DFT results

Crystal	Case	Method	Remark	Trap energy ET − EV for the -1/-2 transition, with EV of 4H-SiC [eV]
Si vacancy near the interface of SiO2 on 4H-SiC(11-20)	in 4H-SiC, d = 2.2 Å from interface 2, site CN = 4 (C)	r²SCAN	one site in one model; one charge is only metastable; the defect moves or rebonds away from this site; includes a wider rearrangement of the stack; the same calculation in HSE06 missed its lab check	2.83